Calculated properties

MgO, lead dopant on a magnesium site, charge +1, spin 1/2, about Oh symmetry, nucleus: O with 5 Mg at 2.02 to 2.16 Å and 1 Pb at 2.24 Å, 2.24 Å from the atom with the most spin, mean of 6 alike / PBEsol on HSE06 geometries / isotropic ¹⁷O hyperfine coupling a -66.0 MHz / axial ¹⁷O hyperfine coupling b (A∥ = a + 2b) -17.1 MHz / quadrupole coupling eQVzz/h of ¹⁷O -1.66 MHz / net spin on the atom (in its Voronoi cell) 0.107 electrons
RuAl(110) with 4.0 Cl per nm² on its terrace, etch step *RuCl3 + *Cl → RuCl4(g) (the Ru is an adatom, and takes Cl from the terrace), 1.00 nm² cell / r2SCAN+rVV10 (remark: a structure isn't fully relaxed; r2SCAN+rVV10's magnetism here may be an artefact; the open-shell product is less sure) / zero-point correction to the reaction energy (to the separated products) -0.06 eV
Al3Sc (space group #221), rhenium atoms randomly occupying aluminum lattice sites, c = 2.9/100 per lattice site, or 4% relative to Al sites only, static ions, directional average / r2SCAN + Kubo-Greenwood on PBEsol geometries / residual resistivity 70.7 μΩ cm / residual resistivity per defect concentration 25 μΩ cm per % of sites
Nb2O5 glass, reaction Nb-O + CH3OH → Nb-OCH3 + H-O of one molecule with one Nb-O bond, one site chosen for a low-lying TS, d(Nb–O) = 2.05 Å, ∠Nb–O–Nb = 135°, 6 O on the attacked Nb, 2 Nb on the leaving O / transition-state theory on r2SCAN+rVV10 (remark: not checked against measurements; a learned potential made the glass; may be several orders of magnitude too high; the search is unsure in glasses with a metal; the attacked bond doesn't fully break; no tunnelling or back reaction) / log10 of the rate constant in s⁻¹ (once the molecule is beside the bond, 25 °C) -3.3 / log10 of the rate per bond in s⁻¹ (in equilibrium with the gas at 1 bar, 25 °C) -3.3